crystal & space group & case & functional & remark & N(E) within ~0.2 eV of EF [states/eV per atom] \\
\hline
LaAg2Zn & - & (11-20) surface slab, ~11 Å thick, indexed on the ordered crystal's axes, outermost Ag replaced by Li & DFT (r2SCAN) & - & 0.912 \\
ScNiAl2 & - & (001) surface slab, ~13 Å thick, outermost Al replaced by Sn & DFT (r2SCAN) & doubtful: the average over energy may be far from the value at the Fermi level itself, and can even change the other way & 0.693 \\
cubic TiNbWAl(110) surface & F-43m & slab thickness = 11.2 Å & DFT (LDA) & - & 0.751 \\
tetragonal Ti3Ni5(110) surface & P4/mmm & slab thickness = 6.5 Å & hybrid DFT (HSE06) & - & 0.440 \\